{"compound": "trigonal tellurium", "space_group": "P3121", "system": "under 1.5 GPa pressure", "method": "PBE+D4", "min. optical phonon freq. at Γ (imag. as negative) [cm⁻¹]": 82.23}
{"compound": "tetragonal Ga2PAs", "space_group": "P-4m2", "system": "in the In2PAs lattice", "method": "RPBE", "min. optical phonon freq. at Γ (imag. as negative) [cm⁻¹]": 83.18}
{"compound": "orthorhombic GeSi7", "space_group": "Pmm2", "method": "AM05", "min. optical phonon freq. at Γ (imag. as negative) [cm⁻¹]": 104.3}
{"compound": "cubic NiV2", "space_group": "Fm-3m", "method": "PET-OMat-S (machine-learned potential)", "min. optical phonon freq. at Γ (imag. as negative) [cm⁻¹]": 216.4}
{"compound": "gallium nitride", "method": "GGA-PBE", "min. optical phonon freq. at Γ (imag. as negative) [cm⁻¹]": 136.4, "ε∞ (isotropic average)": 6.033, "experiment": "electronic permittivity = 5.35"}
{"compound": "trigonal GeSi5", "space_group": "P3m1", "system": "biaxial ε∥ = +1.5%, (0001) plane", "method": "GFN1-xTB (tight binding)", "min. optical phonon freq. at Γ (imag. as negative) [cm⁻¹]": 73.40}
{"compound": "orthorhombic Sn3ZnO4", "space_group": "Pmm2", "method": "PBE+D3(BJ)", "min. optical phonon freq. at Γ (imag. as negative) [cm⁻¹]": 59.12, "ε∞ (isotropic average)": 7.298, "mean long-wavelength refractive index": 2.701}
{"compound": "alpha-tungsten trioxide", "space_group": "P4/nmm", "system": "uniaxially strained by +3% along [110], zero transverse strain", "method": "GGA-PBEsol", "min. optical phonon freq. at Γ (imag. as negative) [cm⁻¹]": -335.7}
{"compound": "trigonal GaAlNAs", "space_group": "P3m1", "method": "PET-OMat-S (machine-learned potential)", "min. optical phonon freq. at Γ (imag. as negative) [cm⁻¹]": 92.23}
{"compound": "monoclinic Sc2YLuO6", "space_group": "Pm", "method": "MACE-MPA-0 (machine-learned potential)", "min. optical phonon freq. at Γ (imag. as negative) [cm⁻¹]": 86.62}
{"compound": "rhombohedral Cd2SeTe", "space_group": "R3m", "system": "biaxial ε∥ = +1%, (0001) plane", "method": "GGA-PBE", "min. optical phonon freq. at Γ (imag. as negative) [cm⁻¹]": 31.71}
{"compound": "hexagonal Nb2GeSn", "space_group": "P-6m2", "method": "PET-MAD-S 1.6 (machine-learned potential)", "min. optical phonon freq. at Γ (imag. as negative) [cm⁻¹]": -77.26}
{"compound": "monoclinic TiMoAl4", "space_group": "P2/c", "method": "MACE-MPA-0 (machine-learned potential)", "min. optical phonon freq. at Γ (imag. as negative) [cm⁻¹]": 114.4}
{"compound": "high quartz (silica)", "system": "biaxial ε∥ = -1.5%, (10-10) plane", "method": "GGA-PBEsol", "min. optical phonon freq. at Γ (imag. as negative) [cm⁻¹]": -91.39}
{"compound": "rhombohedral CdPbS2", "space_group": "R3m", "system": "in the CdHgS2 lattice", "method": "PET-OMAD-S (machine-learned potential)", "min. optical phonon freq. at Γ (imag. as negative) [cm⁻¹]": -39.21}
{"compound": "tetragonal Hg2SeS", "space_group": "P-4m2", "system": "biaxial ε∥ = -3.6%, (100) plane", "method": "GGA-PBE", "min. optical phonon freq. at Γ (imag. as negative) [cm⁻¹]": 16.13}
{"compound": "cubic Laves phase SrRh2", "method": "GGA-PBEsol", "min. optical phonon freq. at Γ (imag. as negative) [cm⁻¹]": 81.82}
{"compound": "CoSe", "space_group": "P63/mmc", "system": "at 3 GPa", "method": "GGA-PBE", "min. optical phonon freq. at Γ (imag. as negative) [cm⁻¹]": 102.0}
{"compound": "trigonal CsCu3S2", "space_group": "P-3m1", "system": "ε_[1-100] = -3%, uniaxial", "method": "GGA-PBE", "min. optical phonon freq. at Γ (imag. as negative) [cm⁻¹]": 51.43, "ε∞ (isotropic average)": 4.790, "mean long-wavelength refractive index": 2.189}
{"compound": "InGaNSb", "space_group": "Pmm2", "method": "GGA-PBEsol", "min. optical phonon freq. at Γ (imag. as negative) [cm⁻¹]": 79.36}
{"compound": "InGaPAs", "space_group": "P3m1", "system": "at 2 GPa", "method": "PET-OMAD-S (machine-learned potential)", "min. optical phonon freq. at Γ (imag. as negative) [cm⁻¹]": 45.39}
{"compound": "monoclinic NaHSn2O5", "space_group": "Cm", "method": "SevenNet-0 (machine-learned potential)", "min. optical phonon freq. at Γ (imag. as negative) [cm⁻¹]": 37.32}
{"compound": "rhombohedral Ga2TeSe", "space_group": "R3m", "method": "PBEsol+D3", "min. optical phonon freq. at Γ (imag. as negative) [cm⁻¹]": 50.73}
{"compound": "cubic potassium niobate", "system": "biaxial ε∥ = +2%, (001) plane", "method": "GGA-PBE", "min. optical phonon freq. at Γ (imag. as negative) [cm⁻¹]": -321.5}
{"compound": "rhombohedral Ga2PSb", "space_group": "R3m", "method": "GGA-PBE", "min. optical phonon freq. at Γ (imag. as negative) [cm⁻¹]": 56.90}
{"compound": "rhombohedral GeSnAs2", "space_group": "R3m", "method": "PET-OMat-S+D3(BJ) (machine-learned potential)", "min. optical phonon freq. at Γ (imag. as negative) [cm⁻¹]": 35.11}
{"compound": "tetragonal MnPdCo2", "space_group": "P4mm", "method": "PET-OMat-S (machine-learned potential)", "min. optical phonon freq. at Γ (imag. as negative) [cm⁻¹]": 77.71}
{"compound": "orthorhombic perovskite barium titanate", "system": "biaxial ε∥ = -1.5%, (010) plane", "method": "GGA-PBE", "min. optical phonon freq. at Γ (imag. as negative) [cm⁻¹]": 149.7, "ε∞ (isotropic average)": 5.674, "mean long-wavelength refractive index": 2.382, "experiment": "unstrained BaTiO3 (P4mm): electronic permittivity = 5.8 (from n squared); unstrained BaTiO3 (orthorhombic, Amm2): refractive index = 2.395 (at 589 nm, least principal value)"}
{"compound": "trigonal Au4InAgSn6", "space_group": "P3m1", "method": "PET-OMat-S (machine-learned potential)", "min. optical phonon freq. at Γ (imag. as negative) [cm⁻¹]": 21.88}
{"compound": "2H-gallium arsenide", "method": "WC", "min. optical phonon freq. at Γ (imag. as negative) [cm⁻¹]": 52.51}
{"compound": "Bi2Te3", "system": "sheet", "method": "PBE+D3(BJ)", "min. optical phonon freq. at Γ (imag. as negative) [cm⁻¹]": 40.44}
{"compound": "MoO3-II", "space_group": "P21/m", "system": "-0.8% uniaxial strain along [010]", "method": "r2SCAN+rVV10", "min. optical phonon freq. at Γ (imag. as negative) [cm⁻¹]": 97.83}